Crystal, System, Theory, Remark, log10 of the ratio of the uptake rate on W(110) to that on SiO2 at 250 °C, log10 of the ratio of the uptake rate on W(110) to that on SiO2 at 400 °C, log10 of the ratio of the uptake rate on W(110) to that on SiO2 at 550 °C
clean tungsten (110) versus OH-terminated amorphous SiO2 (4.1 OH/nm²), "initial uptake of MoCl5 after the inhibitor dichlorodimethylsilane (100 Pa; a full layer wherever it stays), precursor gas at 10 Pa", transition-state theory on rev-vdW-DF2//r2SCAN+rVV10 (no better than guessing on published processes), "this method missed its lab check on sticking probabilities; first steps on ideal surfaces, not a film's selectivity; one patch of a glass that a learned potential made; the slab has a lower form; this approach missed its lab check on selectivity; uptake on SiO2 may be too low; uptake on W(110) may be too high", 2.0, 2.5, 2.8